Calculated properties

According to MACE-MPA-0 (machine-learned potential), V_Ge⁰ (next to 3 Hf and 6 Rh) in RhHfGe in #157 (vs. pure elements, 27 atoms/cell) has an E_f of 1.50 eV. According to DFT-PBEsol, the Co₃Ti(100) surface in #139 (7.1 Å thick) has a surface energy per unit area of 2.78 J m⁻². According to HSEsol, the (110) surface of Y2AgSe in Cmcm (3.9 Å film) has a near-Fermi-level density of states (DOS, window half-width ≈ 0.2 eV) of 0.939 states/eV per atom. At the BEEF-vdW level, the (010) surface of Mo2P3As in Cm (7.9 Å film) shows a near-Fermi-level density of states (DOS, window half-width ≈ 0.2 eV) of 0.762 states/eV per atom. At the r2SCAN+D3(BJ) level, the (11-20) surface of Mg2PbS3 in P-3m1 (3.8 Å film) shows a conduction band minimum below the vacuum level of 2.81 eV. At the MS1 level, Pt substituting for Au (next to 2 Au, 2 In and 3 Sn) in Au4InSn2 in Pbam (1 in 16) (remark: doubtful) shows a near-Fermi-level density of states (DOS, window half-width ≈ 0.4 eV) of 0.307 states/eV per atom. At the GAM level, Cr substituting for Ge in stannite Cu2ZnGeSe4 in I-42m (1 in 4) shows a total magnetic moment per cell of 2 μB and a largest atomic spin magnetic moment of 3.055 μB. According to DFT-PBEsol, the (110) surface of YAu4Sn in P4/mmm (10.3 Å film) has a near-Fermi-level density of states (DOS, window half-width ≈ 0.2 eV) of 0.387 states/eV per atom.